Calculated properties

Compound & Case & Method & Remark & log k (base 10, k in s⁻¹) for the surface reaction from the adsorbed state at 250 °C \\
\hline
amorphous Si₃N₄ with surface densities of 4.3 NH₂ and 4.3 NH per nm² & reaction RuO4 → RuO4* (in which the surface's Si-N bond parts) at a full inhibitor layer of butyltrihydroxysilane (bound by Si(nBu)(OH)3 + NH2* → SiC4H11O3* + NH3; 3.4 per nm²), 1.16 nm² supercell, gas pressure 10 Pa & transition-state theory on HSE06-D3(BJ)//r²SCAN+rVV10 & not checked against measurements; a structure isn't fully relaxed; from a constrained structure, not a true saddle; its edge-sharing tetrahedra may be unusually reactive; its electronic state is in doubt; one patch of a glass that a learned potential made; the slab has a lower form; with estimated vibrations & -13.1 \\
α-cristobalite SiO₂(101) (Si-H coverage 4.9 nm⁻²) & reaction SiMe3(NMe2) → SiMe3* + NMe2* (opening one of the surface's Si-O bonds; SiMe3(NMe2) = (dimethylamino)trimethylsilane), 1.63 nm² supercell, gas pressure 10 Pa & transition-state theory on rev-vdW-DF2//r²SCAN+rVV10 & this method missed its lab check on sticking probabilities; with estimated vibrations & -7.9 \\
amorphous Al₂O₃ surface bearing 7.2 OH groups per nm² & reaction [C5H7O2]* + AlMe2(OiPr) → Me* + [C5H7O2]AlMe(OiPr)* (AlMe2(OiPr) = isopropoxodimethylaluminium) at a full inhibitor layer of acetylacetone (enol) (bound by Hacac + OH* → C5H7O2* + H2O; 3.6 per nm²), 1.11 nm² supercell, gas pressure 10 Pa & transition-state theory on ωB97M-V//r²SCAN+rVV10 & not checked against measurements; a higher saddle may lie on the way; an unconfirmed saddle; one patch of a glass that a learned potential made; the slab has a lower form; with estimated vibrations & -8.7 \\
amorphous HfO₂ surface bearing 6.7 OH groups per nm² & reaction [C4H9O3P]H* + HfCl4 → [C4H9O3P]HfCl3* + HCl at a full inhibitor layer of butylphosphonic acid (bound by BuPO3H2 + OH* → PC4H10O3* + H2O; 3.3 per nm²), less one molecule per cell,, 1.19 nm² supercell, gas pressure 10 Pa & transition-state theory on rev-vdW-DF2//r²SCAN+rVV10 & not checked against measurements; one patch of a glass that a learned potential made; the reference layer relaxed to a lower form; with estimated vibrations & 4.6 \\
bare Ru(0001) & reaction Ru(tmm)(CO)3 → C7H5O3Ru* + H* (by C-H scission; Ru(tmm)(CO)3 = tricarbonyl(trimethylenemethane)ruthenium) at a full inhibitor layer of hexanethiol (bound by HexSH → C6H13S* + ½ H2; 5.7 per nm²), 1.57 nm² cell, gas at 10 Pa & transition-state theory on optB88-vdW//r²SCAN+rVV10 & not checked against measurements; from a constrained structure, not a true saddle; the inhibitors move aside, over an unknown barrier; with estimated vibrations & -31.1 \\
clean (110) facet of W & reaction Zr(NMe2)4 → Zr(NMe2)3* + NMe2* (Zr(NMe2)4 = tetrakis(dimethylamido)zirconium) at a full inhibitor layer of butanethiol (bound by BuSH → C4H9* + S* + ½ H2; 2.7 per nm²), 1.48 nm² supercell, gas pressure 10 Pa & transition-state theory on optB88-vdW//r²SCAN+rVV10 & not checked against measurements; from a constrained structure, not a true saddle; the inhibitors move aside, over an unknown barrier; the top may be a constrained point on the way into the layer; with estimated vibrations & 0.4 \\